DFT results

crystal; symmetry; method; remark; energy of mixing from Sc3InN4 and Al3InN4 in the Pmmm structure [meV/atom]
Sc2AlInN4 (scandium aluminum indium nitride); Pmmm; B3LYP; doubtful: it includes the strain energy of another functional's geometry; 45.39